First-principles data

Within MACE-MPA-0 (machine-learned potential), cubic Li2AuSb in F-43m (+2.4% uniaxial strain along [111], other dimensions held) is found to have an E_strain of 3.197 meV atom⁻¹ and a uniaxial normal stress (compression negative) of 2.254 GPa.